{"formula": "PdNiGe", "sg": "P4/nmm", "case": "+1.5% uniaxial strain along [110]", "xc": "rev-vdW-DF2", "density of electronic states g(E) within roughly 0.2 eV on either side of the Fermi level [states/eV per atom]": 0.186, "strain energy [meV per atom]": 1.699, "applied uniaxial stress (σ > 0 for tension) [GPa]": 2.544}
{"formula": "Al2Au2CaSr", "sg": "P-3m1", "xc": "HSE06", "minimum optical phonon frequency ω_min at the Γ point (imaginary modes negative) [cm^-1]": 53.42}
{"formula": "RbPN2", "sg": "Fd-3m", "xc": "HSE06", "me* [m_e]": 0.42}
{"formula": "MoPAs", "sg": "Cmc21", "case": "-1.5% biaxial strain in the (001) plane", "xc": "r2SCAN", "density of electronic states g(E) within roughly 0.2 eV on either side of the Fermi level [states/eV per atom]": 0.150, "strain energy [meV per atom]": 7.749, "average in-plane stress (tensile positive) [GPa]": -5.336}
{"formula": "AlAgSc2", "sg": "P4/mmm", "xc": "AM05", "density of electronic states g(E) within roughly 0.2 eV on either side of the Fermi level [states/eV per atom]": 0.704, "mean Fermi velocity ⟨vF⟩ [10⁵ m/s]": 3.044}
{"formula": "IrHfLiSi", "sg": "F-43m", "xc": "LDA", "static εr": 26}
{"formula": "VNb2TaN4", "sg": "Pmm2", "xc": "TM", "density of electronic states g(E) within roughly 0.2 eV on either side of the Fermi level [states/eV per atom]": 0.082}
{"formula": "YRbS2", "sg": "P63/mmc", "case": "(10-10) in-plane biaxial strain of +0.75%", "xc": "PBEsol", "strain energy [meV per atom]": 0.852, "average in-plane stress (tensile positive) [GPa]": 0.683}
{"formula": "Hf2SnS3Se3", "sg": "P3m1", "case": "+3% biaxial strain in the (0001) plane", "xc": "vdW-DF-C09", "strain energy [meV per atom]": 18.54, "average in-plane stress (tensile positive) [GPa]": 4.114}
{"formula": "GaCuTi4N2", "sg": "P-6m2", "xc": "optPBE-vdW", "mean atomic volume [Å3/atom]": 13}
{"formula": "Au2GeSiS4", "sg": "Fmm2", "xc": "r2SCAN", "reciprocal of the direction-averaged inverse hole effective mass [m_e]": 0.514}
{"formula": "BaSrLi", "sg": "I4mm", "xc": "PBEsol", "remark": "doubtful", "mean Fermi velocity ⟨vF⟩ [10⁵ m/s]": 2.570}
{"formula": "Pb3SnTe4", "sg": "C2/m", "xc": "PET-MAD-S 1.6 (machine-learned potential)", "E_form [eV per atom]": -0.5}
{"formula": "ZnMnNiSr", "sg": "R3m", "xc": "r2SCAN", "crystal density [g cm⁻³]": 5.131, "mean distance to the closest neighbouring atom [Å]": 2.640, "lattice constant a [Å]": 4.271, "lattice constant c [Å]": 16.39, "average of the 6 shortest interatomic distances from the Mn site [Å]": 2.557}
{"formula": "AlW2Ti3", "sg": "P4/mmm", "xc": "r2SCAN", "density of electronic states g(E) within roughly 0.2 eV on either side of the Fermi level [states/eV per atom]": 0.874, "direction-averaged ωp [eV]": 5.078, "in-plane Drude plasma frequency [eV]": 6.009, "ħω_p,c [eV]": 2.266, "orientation-averaged ρλ product [10⁻¹⁶ Ω m²]": 8.529, "resistivity–mean free path product in the basal plane [10⁻¹⁶ Ω m²]": 6.100}
{"formula": "HfMnF6", "sg": "R-3", "measured": "c = 14.11 Å (LiSbF6 type, low-temperature form, at or below 185 K); HfMnF6 (Fm-3m): density = 4.25 g/cm³ (X-ray density, X-ray powder diffraction)", "xc": "r2SCAN", "lattice constant a [Å]": 5.782, "lattice constant c [Å]": 14.22, "crystal density [g cm⁻³]": 4.203, "mean distance to the closest neighbouring atom [Å]": 2.015}
{"formula": "SnCu2Te3", "sg": "Imm2", "case": "(010) in-plane biaxial strain of +3%", "xc": "HSE06", "remark": "doubtful", "theoretical minimum direct band gap [eV]": 0.236}
{"formula": "Mg4CdS2Se3", "sg": "Imm2", "xc": "PBEsol", "theoretical minimum direct band gap [eV]": 1.994}
{"formula": "GaBP2", "sg": "R3m", "case": "-1.5% uniaxial strain along [1-100]", "xc": "PBEsol+D3", "remark": "doubtful: the gap is so narrow that the bands may be crossed or inverted", "theoretical minimum direct band gap [eV]": 1.319}
{"formula": "MgMoN2", "sg": "P63/mmc", "case": "+1% uniaxial strain along [0001]", "xc": "AM05", "static εr": 15}
{"formula": "AlGaTa2", "sg": "C2", "xc": "HSE06", "theoretical band gap [eV]": 0.0}
{"formula": "CaLaZnIn", "sg": "Imm2", "xc": "PBEsol+D3(BJ)+U", "theoretical band gap [eV]": 0.0}
{"formula": "RuWHfC", "sg": "P-6m2", "xc": "SevenNet-l3i5 (machine-learned potential)", "elastic stiffness c44 [GPa]": 62.43, "VRH Poisson's ratio": 0.402, "longitudinal acoustic velocity (polycrystalline average) [km/s]": 4.823, "polycrystalline transverse sound velocity [km/s]": 1.951, "Debye temperature (elastic) [K]": 273.5}
{"formula": "SnVS2Se2", "sg": "P-3m1", "xc": "r²SCAN+D3(BJ)", "magnetic moment [μB/atom]": 0.2}